First-principles data

## Hf₄Ni₂S (hafnium nickel sulfide) (space group C2/m)
r2SCAN results
optical absorption per unit volume of a small spherical particle in water between 400 and 700 nm: 16 μm²/μm³
optical absorption per unit volume of a small spherical particle in water between 700 and 1350 nm: 4.9 μm²/μm³

## Zr₄GeC₂Sb (space group P6̄m2)
r2SCAN results
optical absorption per unit volume of a small spherical particle in water between 400 and 700 nm: 15 μm²/μm³
optical absorption per unit volume of a small spherical particle in water between 700 and 1350 nm: 6.1 μm²/μm³

## ordered SrPt₂Ge₀.₅Si₁.₅ (space group P4̄m2)
r2SCAN results
optical absorption per unit volume of a small spherical particle in water between 400 and 700 nm: 30 μm²/μm³
optical absorption per unit volume of a small spherical particle in water between 700 and 1350 nm: 4.5 μm²/μm³

## Ta₂Ru₅As (tantalum ruthenium arsenide) (space group Pbam)
r2SCAN results
optical absorption per unit volume of a small spherical particle in water between 400 and 700 nm: 5.9 μm²/μm³
optical absorption per unit volume of a small spherical particle in water between 700 and 1350 nm: 3.0 μm²/μm³

## intermetallic Nb₅In (space group Cmmm)
r2SCAN results
optical absorption per unit volume of a small spherical particle in water between 400 and 700 nm: 12 μm²/μm³
optical absorption per unit volume of a small spherical particle in water between 700 and 1350 nm: 3.8 μm²/μm³

## intermetallic Ca₃Ag₉Ga₂ (space group Immm)
r2SCAN results
optical absorption per unit volume of a small spherical particle in water between 400 and 700 nm: 25 μm²/μm³
optical absorption per unit volume of a small spherical particle in water between 700 and 1350 nm: 3.1 μm²/μm³

## TiPdZn2 (space group F-43m)
r2SCAN results
optical absorption per unit volume of a small spherical particle in water between 400 and 700 nm: 16 μm²/μm³
optical absorption per unit volume of a small spherical particle in water between 700 and 1350 nm: 4.5 μm²/μm³

## PdSn₄S₃ (palladium tin sulfide) (space group Pm)
r2SCAN+rVV10 results
optical absorption per unit volume of a small spherical particle in water between 400 and 700 nm: 12 μm²/μm³
optical absorption per unit volume of a small spherical particle in water between 700 and 1350 nm: 5.5 μm²/μm³

## H2I3 (space group Fdd2)
r2SCAN+rVV10 results
optical absorption per unit volume of a small spherical particle in water between 400 and 700 nm: 1.6 μm²/μm³
optical absorption per unit volume of a small spherical particle in water between 700 and 1350 nm: 20 μm²/μm³

## intermetallic CaMg₃Zn₃ (space group P2₁/m)
r2SCAN results
optical absorption per unit volume of a small spherical particle in water between 400 and 700 nm: 13 μm²/μm³
optical absorption per unit volume of a small spherical particle in water between 700 and 1350 nm: 3.4 μm²/μm³

## intermetallic Mg₃In₄Bi₅ (space group C2/m)
r2SCAN+rVV10 results
optical absorption per unit volume of a small spherical particle in water between 400 and 700 nm: 11 μm²/μm³
optical absorption per unit volume of a small spherical particle in water between 700 and 1350 nm: 3.5 μm²/μm³

## intermetallic Pt₂AuZn₂ (space group P4/mbm)
r2SCAN results
optical absorption per unit volume of a small spherical particle in water between 400 and 700 nm: 21 μm²/μm³
optical absorption per unit volume of a small spherical particle in water between 700 and 1350 nm: 4.6 μm²/μm³

## intermetallic V₆CrCo (space group Pm3̄)
r2SCAN results
optical absorption per unit volume of a small spherical particle in water between 400 and 700 nm: 10 μm²/μm³
optical absorption per unit volume of a small spherical particle in water between 700 and 1350 nm: 2.6 μm²/μm³

## intermetallic Ti₂Ga (space group P6₃/mmc)
r2SCAN results
optical absorption per unit volume of a small spherical particle in water between 400 and 700 nm: 13 μm²/μm³
optical absorption per unit volume of a small spherical particle in water between 700 and 1350 nm: 4.3 μm²/μm³

## Y3Mg7Ir4 (space group C2/m)
r2SCAN results
optical absorption per unit volume of a small spherical particle in water between 400 and 700 nm: 16 μm²/μm³
optical absorption per unit volume of a small spherical particle in water between 700 and 1350 nm: 4.7 μm²/μm³

## Rh₂ZnSi (rhodium zinc silicide) (space group Fm3̄m)
r2SCAN results
optical absorption per unit volume of a small spherical particle in water between 400 and 700 nm: 16 μm²/μm³
optical absorption per unit volume of a small spherical particle in water between 700 and 1350 nm: 7.6 μm²/μm³

## intermetallic MnNi₄Pt₄ (space group I4/mmm)
r2SCAN results
optical absorption per unit volume of a small spherical particle in water between 400 and 700 nm: 14 μm²/μm³
optical absorption per unit volume of a small spherical particle in water between 700 and 1350 nm: 3.8 μm²/μm³

## intermetallic Ca₁₂Zn₆Al (space group Im3̄)
r2SCAN results
optical absorption per unit volume of a small spherical particle in water between 400 and 700 nm: 42 μm²/μm³
optical absorption per unit volume of a small spherical particle in water between 700 and 1350 nm: 5.0 μm²/μm³

## intermetallic Cu₃Al (space group I4/mmm)
r2SCAN results
optical absorption per unit volume of a small spherical particle in water between 400 and 700 nm: 24 μm²/μm³
optical absorption per unit volume of a small spherical particle in water between 700 and 1350 nm: 1.2 μm²/μm³

## Ca₃GaN (calcium gallium nitride) (space group Pm3̄m)
r2SCAN results
optical absorption per unit volume of a small spherical particle in water between 400 and 700 nm: 19 μm²/μm³
optical absorption per unit volume of a small spherical particle in water between 700 and 1350 nm: 20 μm²/μm³

## Pd₈Bi₂Te (palladium bismuth telluride) (space group C2/m)
r2SCAN results
optical absorption per unit volume of a small spherical particle in water between 400 and 700 nm: 18 μm²/μm³
optical absorption per unit volume of a small spherical particle in water between 700 and 1350 nm: 5.1 μm²/μm³

## SrNi4Ga8 (space group I4/mmm)
r2SCAN results
optical absorption per unit volume of a small spherical particle in water between 400 and 700 nm: 13 μm²/μm³
optical absorption per unit volume of a small spherical particle in water between 700 and 1350 nm: 4.8 μm²/μm³

## CuMn₂S₄ (copper manganese sulfide) (space group Fd3̄m)
r2SCAN results
optical absorption per unit volume of a small spherical particle in water between 400 and 700 nm: 19 μm²/μm³
optical absorption per unit volume of a small spherical particle in water between 700 and 1350 nm: 9.2 μm²/μm³

## Sr2Pd6Ge (space group P-3m1)
r2SCAN results
optical absorption per unit volume of a small spherical particle in water between 400 and 700 nm: 20 μm²/μm³
optical absorption per unit volume of a small spherical particle in water between 700 and 1350 nm: 6.4 μm²/μm³